First-principles data

* MnFeZn4 [P4/mmm]: DFT (LDA) volume 12.2 Å³/atom
* rhombohedral Mg₂Zn₃Al [R3̄m]: PET-MAD-S 1.6 (machine-learned potential) volume 16.5 Å³/atom